Task: estimate the r²SCAN result for LiAlSBr₂ [P3m1].
Answer: magnetization M 0.00 μB/atom

Task: estimate the rev-vdW-DF2 result for PdPtS₂ [Pmmm].
Answer: density ρ 8.05 g cm⁻³ and decomposition energy ΔEd (compound minus competing phases) 12 meV per atom

Task: estimate the r2SCAN0 result for TlCaHfF7 [Cmcm].
Answer: magnetization M 0.00 μB/atom

Q: What does r²SCAN give for LaAuGe [I41md]?
A: The density ρ is 9.34 g cm⁻³, the decomposition energy ΔEd (compound minus competing phases) is 41 meV per atom, the E_coh per atom is 4.68 eV/atom and the N(EF) is 0.63 per eV per atom.

Q: What does r²SCAN give for CaZnSi [P6₃/mmc] (non-spin-polarized)?
A: The cell volume per atom is 21.0 Å^3/atom.

Task: estimate the a learned potential, on a structure that the potential relaxed and DFT didn't result for KLi₆AsS₂ [Immm].
Answer: MLIP-relaxed volume (no DFT relaxation) 18.77 Å^3/atom, E_f (MLIP energy and geometry, not DFT-relaxed) -1.145 eV/atom and MLIP energy above competing phases (MLIP-relaxed structure, no DFT relaxation) 86 meV per atom

Task: estimate the r²SCAN result for FeNi₄P [Cmcm].
Answer: cell volume per atom 10.9 Å^3/atom

Q: What does r²SCAN give for CuRhS2 [P3m1]?
A: The magnetization M is 0.00 μB/atom.